Computed values

We ran r2SCAN on trigonal Ba₃Zr₂TiO₉ [P3̄m1] and found that its effective longitudinal optical phonon frequency is 76 meV.